Pb2Zn2S3Se (P3m1)
functional: HSE06@PBE
calculated E_gap: 1.33 eV

ZnAl2ZrN4 (Pm)
functional: DFT (PBE)
remark: doubtful
reciprocal of the direction-averaged inverse hole effective mass: 2.302 m₀

NbWO4 (Cmmm), +2.4% biaxial (001) strain at constant perpendicular cell length
functional: DFT (PBE)
mean NN distance: 2.048 Å
shortest bond length from W to its first coordination sphere: 2.013 Å
largest W–ligand distance in the first coordination shell: 2.074 Å

VTaSe4 (P-6m2), under biaxial strain of +0.8% in the (0001) plane
functional: PBE+rVV10L
net magnetic moment μ: 0.15 μB/atom

ZrTiSi2 (Cmmm)
functional: DFT (PBEsol)
remark: doubtful
mean Fermi velocity ⟨v_F⟩: 3.913 10⁵ m/s

TiC (P-6m2)
functional: DFT (PBE)
enthalpy of formation: -0.23 eV atom⁻¹
measured: TiC (Fm-3m): formation enthalpy = -184.5 kJ/mol (298 K)

SnPtS4, 2D slab, biaxially strained in plane by +2%
functional: DFT-LDA
CBM depth below vacuum: 5.20 eV

IrBr3, sheet
functional: PET-OMat-S (machine-learned potential)
wavenumber of the lowest-lying optical phonon at the Brillouin zone centre (negative if imaginary): 74.67 1/cm